| formula | space group | system | theory | remark | result |
|---|---|---|---|---|---|
| α-cristobalite SiO2(101) with 4.9 single silanols per nm² | - | band of the symmetric Si-O stretch of O bonded to C and Si (mixed with the skeletal bend at Si bonded to C and three O; one mode per cell) at the reacting site after the step O-H* + Si(nPr)(OMe)3 → O-Si(nPr)(OMe)2* + MeOH, 1.6 nm² cell | r2SCAN+rVV10 | the product may have lower forms | assigned motion's contribution to the vibrational band 41 % |
| monoclinic HfO2 | P21/c | Al on Hf's site next to W on Hf's site, charge -1, spin 1, about C1 symmetry, nucleus: Hf with 7 O at 2.03 to 2.27 Å, 3.3 Å from the atom with the most spin | r2SCAN on HSE06 geometries | - | Voronoi spin population of the atom 0.004 electrons |